Compound	Method	Remark	Static dielectric constant
Ge35Te27Se38 glass	r²SCAN	a learned potential made the glass	14.914
amorphous Ti67Hf23Si10 oxide	r²SCAN	a learned potential made the glass	24.741